## Na2Li2RhO4 (C2/m)
optB88-vdW results
density of states within about 0.2 eV of the Fermi energy: 0.414 states/eV per atom
spin polarization ratio near the Fermi energy: -87.15 %
largest on-site spin moment: 0.544 μB